Computed values

Formula & Space group & Theory & Remark & Highest phonon wavenumber at q = 0 (without LO–TO splitting) [cm^-1] \\
\hline
BiHfZr & No. 139 & PET-OMAD-S (machine-learned potential) & without LO-TO splitting & 230 \\